Q: What does HSE06 give for OZnZr2 (space group Cmcm)?
A: The mean density of states in a window of roughly ±0.4 eV centred on EF is 0.384 states/eV per atom.

Q: What does r2SCAN+SOC give for Ag2La2O5 (space group C2/m)?
A: The mean density of states in a window of roughly ±0.4 eV centred on EF is 0.212 states/eV per atom.

Task: estimate the PBEsol result for neutral Vac(Pd) (site 2 of 5) in InMgPd14 (space group P4/mmm) (32-atom supercell).
Answer: mean density of states in a window of roughly ±0.4 eV centred on EF 1.119 states/eV per atom

Q: What does PBEsol give for Ga2Pb7 (space group P-31m)?
A: The mean density of states in a window of roughly ±0.4 eV centred on EF is 0.472 states/eV per atom.

Q: What does HSE06 give for Al8C15PTi24 (space group P3m1)?
A: The mean density of states in a window of roughly ±0.4 eV centred on EF is 0.233 states/eV per atom.

Task: estimate the optPBE-vdW result for Al4C5Zr2 (space group R-3m).
Answer: mean density of states in a window of roughly ±0.4 eV centred on EF 0.167 states/eV per atom

Q: What does optB88-vdW give for Ge5NbSi3Ti3 (space group P2)?
A: The mean density of states in a window of roughly ±0.4 eV centred on EF is 0.325 states/eV per atom.

Q: What does LDA give for Al5NbTiW (space group P4/mmm)?
A: The mean density of states in a window of roughly ±0.4 eV centred on EF is 0.594 states/eV per atom.

Task: estimate the r2SCAN result for neutral Vac(Se) in a sheet of AgO3Se (20-atom supercell).
Answer: mean density of states in a window of roughly ±0.4 eV centred on EF 0.449 states/eV per atom

Task: estimate the SCAN result for Ge substituting for Au in purple plague (AuAl2) (space group Fm-3m) (1 in 8).
Answer: mean density of states in a window of roughly ±0.4 eV centred on EF 0.240 states/eV per atom

Q: What does PBEsol give for a neutral C vacancy in HfTaC2 (space group R-3m) (28-atom cell)?
A: The mean density of states in a window of roughly ±0.4 eV centred on EF is 0.256 states/eV per atom.

Q: What does AM05 give for Ti2MnRh2AuGa2 (space group P-4m2)?
A: The mean density of states in a window of roughly ±0.4 eV centred on EF is 0.500 states/eV per atom.

Task: estimate the HSE06 result for neutral Vac(Sc) (14-fold site) in CSb2Sc4 (space group I4/mmm) (35-atom supercell).
Answer: mean density of states in a window of roughly ±0.4 eV centred on EF 0.557 states/eV per atom

Task: estimate the r2SCAN+SOC result for Rh3Zn2Zr (space group P-3m1).
Answer: mean density of states in a window of roughly ±0.4 eV centred on EF 0.349 states/eV per atom

Q: What does PBEsol give for Y(Ba) in BaNi3 (space group P63/mmc) (1 of 8 replaced)?
A: The mean density of states in a window of roughly ±0.4 eV centred on EF is 1.125 states/eV per atom.

Task: estimate the optB88-vdW result for Mg substituting for Sc (site 1 of 3) in Sc3ZrGe2C2 (space group P3m1) (1 in 12).
Answer: mean density of states in a window of roughly ±0.4 eV centred on EF 0.318 states/eV per atom

Task: estimate the PBEsol result for Al2C4Ti3W3 (space group P3m1).
Answer: mean density of states in a window of roughly ±0.4 eV centred on EF 0.450 states/eV per atom, Hill-averaged shear modulus GH 138.2 GPa, Young's modulus E in the Hill approximation 341.1 GPa, c11 399.4 GPa, c12 121.0 GPa and c13 131.8 GPa

Task: estimate the r2SCAN result for ordered HfSe1.75Te0.25 (space group P3m1).
Answer: mean density of states in a window of roughly ±0.4 eV centred on EF 0.140 states/eV per atom

Q: What does optPBE-vdW give for neutral Vac(Zr) (next to 6 N) in CN4NbZr4 (space group R-3m) (30-atom supercell)?
A: The mean density of states in a window of roughly ±0.4 eV centred on EF is 0.270 states/eV per atom.

Q: What does r2SCAN give for Al(Sn) (5-fold site) in Au8Ba3Sn3 (space group P-1) (1 of 6 replaced)?
A: The mean density of states in a window of roughly ±0.4 eV centred on EF is 0.394 states/eV per atom.

Q: What does LDA give for Ag(Rh) in B2Bi2Rh6Sn3 (space group P-62m) (1 of 12 replaced)?
A: The mean density of states in a window of roughly ±0.4 eV centred on EF is 0.458 states/eV per atom.

Task: estimate the HSE06 result for Au2Cu8Si (space group C2/m).
Answer: mean density of states in a window of roughly ±0.4 eV centred on EF 0.237 states/eV per atom

Task: estimate the HISS result for TaNbGe (space group Pnma).
Answer: mean density of states in a window of roughly ±0.4 eV centred on EF 0.270 states/eV per atom

Task: estimate the OFR2 result for In(Sn) in NiSnY (space group P31m) (1 of 9 replaced).
Answer: mean density of states in a window of roughly ±0.4 eV centred on EF 0.502 states/eV per atom

Q: What does HSE06 give for Ta(Hf) in HfNi6Sb (space group P4/mmm) (1 of 4 replaced)?
A: The mean density of states in a window of roughly ±0.4 eV centred on EF is 0.395 states/eV per atom.

Task: estimate the BEEF-vdW result for CaP4Ru6 (space group P-6m2).
Answer: mean density of states in a window of roughly ±0.4 eV centred on EF 0.592 states/eV per atom

Task: estimate the PBEsol result for Sc(Ti) in L12 Rh3Ti (1 of 8 replaced).
Answer: mean density of states in a window of roughly ±0.4 eV centred on EF 0.902 states/eV per atom

Task: estimate the PBEsol result for Fe2Ni3Pt3 (space group I4122).
Answer: mean density of states in a window of roughly ±0.4 eV centred on EF 0.948 states/eV per atom, spin polarisation of the electronic states near the Fermi level -52.79 % and highest spin moment of any atom 3.088 Bohr magnetons

Q: What does HSE06 give for Cd substituting for Al (next to 6 Al and 6 Rh) in Rh2Al5 (space group P63/mmc) (1 in 20)?
A: The mean density of states in a window of roughly ±0.4 eV centred on EF is 0.193 states/eV per atom.

Q: What does r2SCAN give for Au(Pd) (13-fold site) in As2Pd8Sn (space group P-1) (1 of 24 replaced)?
A: The mean density of states in a window of roughly ±0.4 eV centred on EF is 0.358 states/eV per atom.

Task: estimate the r2SCAN result for ordered AgNbSe2.5S0.5 (space group Amm2).
Answer: mean density of states in a window of roughly ±0.4 eV centred on EF 0.133 states/eV per atom and AgNbSe3–AgNbS3 mixing energy (Cmcm endmembers as reference) -1.185 meV per atom

Q: What does HSE06 give for Sc(Zr) in FeMnP2Zr (space group I-4m2) (1 of 5 replaced)?
A: The mean density of states in a window of roughly ±0.4 eV centred on EF is 0.300 states/eV per atom.